RPBE on r2SCAN+rVV10 geometries gives a capacitor at V = 0 (film: wurtzite AlN (0001), both electrodes: TiN (111) with Ti termination) (8 cation planes thick, rock-salt TiN strained to fit the film, abrupt single-domain model, with 1/3 N removed for each outermost cation at its top interface, polarized toward the top interface) (remark: not checked against measurements; includes any change in the interface's reconstruction) an energy change from the stoichiometric interface (relative to N2 at 0 K, uncorrected) of 3.14 eV per N removed.